Simulation summary

r²SCAN+rVV10 run on MoO₂Cl₂ on TiN(111) covered by a full layer of O at the positions the next N atoms would take, molecularly adsorbed at 1.08 per nm² (remark: an idealized termination; a bond of the surface opens) finished: surface deformation energy = 1.61 eV, adsorbate distortion energy = 0.95 eV, interaction energy (E_int) of the distorted fragments, adsorbate and surface = -3.77 eV, E_ads,nl (nonlocal dispersion part of the adsorption energy) = -0.22 eV, change in zero-point vibrational energy on adsorption = 0.00 eV, highest harmonic wavenumber of the adsorbate = 1033 cm^-1
r²SCAN+rVV10 run on planar-constrained layered hexagonal phase of AlN with scandium occupying entire c-axis columns at a cation fraction of 50%, supercell of Al₂₄Sc₂₄N₄₈, σij = 0 for all components finished: average Bader charge of Al = 2.50 e, average Bader charge of Sc = 1.89 e, average Bader charge of N = -2.19 e
transition-state theory on optB88-vdW//r²SCAN+rVV10 (no better than guessing on published processes) run on bare Ru(0001) as against amorphous Ta₂O₅ with 4.7 × 10¹⁴ OH/cm², initial uptake of bis(ethylcyclopentadienyl)ruthenium with no inhibitor, precursor partial pressure 10 Pa (remark: r2SCAN+rVV10 missed its lab check on sticking probabilities; first steps on ideal surfaces, not a film's selectivity; one patch of a glass that a learned potential made; the slab has a lower form; this approach missed its lab check on selectivity; uptake on Ru(0001) may be too high) finished: log10(R_Ru(0001)/R_Ta₂O₅) for uptake at 350 °C = 5.7
r²SCAN+rVV10 run on Se-substitutional B in freestanding ML 1T-PtSe₂ (remark: depends on the cell's size; not checked against measurements) finished: formation energy when neutral (from α-B and solid Se) = 2.33 eV
r²SCAN on r²SCAN+rVV10 geometries run on silicon-rich hydrogenated amorphous silicon nitride (SiN:H) with 13% H (modelled as Si52N56H16), reaction Si-Si + HF → Si-F + H-Si of one molecule with one Si-Si bond, at the bond with the lowest transition state found (remark: barely checked against measurements; the glass is a bond-switching model; probably about 0.2 eV too low, to judge by coupled cluster on molecules) finished: activation energy Ea from the lowest-energy pre-reaction state at the bond = 0.94 eV
r²SCAN-D4//ωB97X-D3(BJ) run on H⁻ production by DEA to gas-phase GeH₃(SH) with GeH₂(SH) as the neutral fragment (remark: not checked against measurements) finished: 0 K thermochemical limit for the reaction = 2.62 eV
harmonic transition-state theory on r²SCAN+rVV10//rev-vdW-DF2 run on reaction Al(dmap)* → Al* + dmap* on Al/Ni-terminated NiAl(110), dmap: 1-dimethylamino-2-propoxide (remark: the same calculation in rev-vdW-DF2 missed its lab check on barriers; DFT didn't follow the whole path) finished: log10(k1/s⁻¹), forward step, T = 200 °C = -9.2, log10(k1/s⁻¹), forward step, T = 300 °C = -5.4, log10(k1/s⁻¹), forward step, T = 400 °C = -2.8, base-10 logarithm of the per-site reverse rate constant in s⁻¹ at 300 °C and unit coverages = 7.3
r²SCAN with a full core hole run on a-InGaZnO (In:Ga:Zn = 5:1:3), O atom (neighbours Zn at 2.07 Å (which has 4 O), In at 2.13 Å (5 O), In at 2.17 Å (6 O), In at 2.18 Å (6 O)), undefected host, quenched structure no. 4, broadening width 1 eV, energies corrected to reproduce the experimental peak in ZnO (remark: such values missed their lab check; a learned potential made the glass) finished: O K-edge absorption onset at a cross section of 0.25 Mb = 531.68 eV, center of mass of the O K-edge XAS spectrum between 528 and 548 eV = 538.23 eV, O K-edge NEXAFS peak position (1st of 3) = 533.6 eV, O K-edge absorption peak energy (2nd of 3 peaks) = 535.3 eV, oxygen K-edge NEXAFS peak position (3rd peak out of 3) = 539.0 eV